First-principles data

With MS-PBEl, we obtain for intermetallic FeCo2Ga [Fm-3m, No. 225] an electronic density of states near the Fermi level (within about 0.4 eV) of 0.380 states/eV per atom, an electron spin polarization in an energy window around E_F of 13.59 % and a largest local magnetic moment (spin contribution) of 2.808 μ_B. Calculations on Nb3Te5 [P1] with HISS (remark: doubtful) yield a computed maximum bandgap in the neighbourhood of the Fermi energy of 0.231 eV and a computed HOMO-LUMO gap of 0.231 eV.